Computed values

Ba9In4 (I4/m, #87), (310) slab by r2SCAN → electron work function 2.2 eV
Zr8ON2 (C2/m, #12), (100) slab by r²SCAN+rVV10 → γ_surf 2.1 J/m2
Ca8Cr7SbF40 (P-1, #2) by r²SCAN+U → theoretical bandgap 2.9 eV
YTaGe (P4/nmm, #129) by r²SCAN+rVV10 → heat of formation -0.7 eV atom⁻¹